With PW91, we obtain for a sheet of GeSSe (remark: doubtful) an electron affinity χ of 5.6 eV.
Calculations on a sheet of CoClBr with r²SCAN (remark: doubtful) yield an electron affinity χ of 5.1 eV.
With HSE, we obtain for a two-dimensional (2D) nanosheet of SnSSe (+2.4% biaxial strain in its plane) (remark: doubtful) an electron affinity χ of 4.9 eV.
Calculations on a sheet of TiBr3 with r²SCAN yield an electron affinity χ of 5.0 eV.
Calculations on a two-dimensional (2D) nanosheet of ZnBi2Te4 (+1.2% biaxial strain in its plane) with revPBE yield an electron affinity χ of 4.4 eV.
With HSE, we obtain for a two-dimensional (2D) nanosheet of BiSbSeTe2 (remark: doubtful) an electron affinity χ of 4.5 eV.
With optB88-vdW, we obtain for a two-dimensional (2D) nanosheet of ordered GeS0.5Se0.5 an electron affinity χ of 3.3 eV.
Calculations on a two-dimensional (2D) nanosheet of Bi3SbTe6 (+2.4% biaxial strain in its plane) with GGA-PBEsol yield an electron affinity χ of 4.8 eV.